We ran PBEsol + harmonic transition-state theory on rescaled r2SCAN geometries and vibrations on diffusion of interstitial Cl in Al₃Ru₂ [I4/mmm, No. 139] (along [001], the slowest diffusion direction) (remark: not checked against measurements; most of the impurity would be trapped at vacancies, so a measured diffusivity would be lower; reaching this path from the most stable site may cost more) and found that its log10 of the diffusion coefficient in m²/s at 100 °C is -41.6, its log10 of the diffusion coefficient in m²/s at 400 °C is -25.6, its log10 of the diffusion coefficient in m²/s at 800 °C is -18.2, its diffusion Ea (local Arrhenius slope, 400 °C) is 2.66 eV and its log10 of the diffusion pre-exponential factor D0 (m²/s) at 400 °C is -5.7.
We ran DFT-HSE06 on Cl on the O site in monoclinic zirconia (charge 0, spin 1/2, on the O site with 3 Zr at a mean 2.09 Å, about C1 symmetry, nucleus: Zr with 7 O at 2.06 to 2.30 Å, 3.3 Å from the atom with the most spin) (remark: hardly checked against measurements for such a metal; the orbital term is left out, and may be large; the isotropic part lacks core polarization) and found that its ⁹¹Zr dipolar hyperfine term T (A∥ = a_iso + 2T) is -0.71 MHz.
When the reactant complex of the gas-phase reaction Ru(tmm)(CO)2 + SiH(OSiH3)3 → RuH(Si(OSiH3)3)(tmm)(CO)2 (singlet; second reactant: a molecular model of a hydride; surface modeled: silica; tmm: trimethylenemethane) is calculated with ωB97M-V//ωB97X-D3(BJ) (remark: not checked against measurements), the enthalpy at 298 K with respect to the infinitely separated reactants is -126.0 kJ mol⁻¹.
When the reaction MoF6 → MoF5* + F* at a full inhibitor layer of bis(dimethylamino)dimethylsilane (bound by SiMe2(NMe2)2 + H* → SiC4H12N* + C2H7N; 2.1 per nm²) on OH-terminated amorphous SiO₂ (4.1 OH nm⁻²) (lateral cell area 1.45 nm², under 10 Pa of gas) is calculated with transition-state theory on rev-vdW-DF2//r2SCAN+rVV10 (remark: not checked against measurements; one patch of a glass that a learned potential made; the slab has a lower form; with estimated vibrations), the log10 of the rate constant from the adsorbed state in s⁻¹ at 400 °C is -3.6.
When the product complex of the gas-phase protolysis Mo(N(CH3)2)4 + CH3OH → Mo(N(CH3)2)3(CH3O) + HN(CH3)2 (singlet spin state) is calculated with ωB97M-V//ωB97X-D3(BJ) (remark: not checked against measurements), the enthalpy at 298 K with respect to the infinitely separated reactants is -57.6 kJ mol⁻¹.
When monolayer SnS in the SnS-type structure (initially polar structure relaxed at +2% zigzag strain and fixed armchair cell length) is calculated with DFT-r2SCAN (remark: not checked against measurements), the σ_armchair (2D, tension positive) is 0.31 N/m and the in-plane 2D stress along zigzag (negative if compressive) is 0.75 N/m.
When MoH2(EtCp)2 adsorbed on Mo(110) is calculated with r2SCAN+rVV10//rev-vdW-DF2 (remark: the same calculation in rev-vdW-DF2 missed its lab check), the energy of adsorption (negative = exothermic) is -5.22 eV and the ΔEf (vs. Mo(s), CH₄(g), H₂(g)) is 10.47 eV.
We ran r2SCAN-D4//rev-vdW-DF2 on gaseous Mo2Cl10 in the saturated vapor over solid Mo2Cl10 (4 formula units per primitive unit cell of the Pnma molecular crystal) (remark: the same calculation in rev-vdW-DF2 missed its lab check on differences between like compounds; melting and decomposition are ignored; the crystal's vibrations may need more k-points; the crystal's electronic state is unsure) and found that its mole fraction in the saturated vapor at a total pressure of 1 Torr is 0.00012.
We ran r2SCAN+rVV10 on an individual Si atom on the (111) surface of Ag (remark: not checked against measurements) and found that its adsorption energy referenced to the isolated gas-phase atom (negative if bound) is -3.266 eV.
When cyclo[C(CCH2)CHCH(O)CHCH] adsorbed on Ru(10-11) is calculated with optB88-vdW//rev-vdW-DF2 (remark: the same calculation in rev-vdW-DF2 missed its lab check), the formation energy relative to CH₄(g), H₂O(g) and H₂(g) is 5.77 eV.
We ran r2SCAN with HSE06 band edges on Si on the As site in cubic boron arsenide [F-43m, No. 216] (Δμi = 0 for all elements, relative to the elemental phases) (remark: not checked against measurements) and found that its formation energy for EF in the middle of the band gap is 0.23 eV and its most stable charge state with the Fermi level at midgap is -1 e.
We ran PBE0-D3(BJ)//ωB97X-D3(BJ) on the gas-phase electron-impact dissociative ionization e + COCl₂ → ClCO⁺ + Cl + 2e (remark: not checked against measurements) and found that its minimum energy thermochemically required for the reaction at 0 K is 11.74 eV.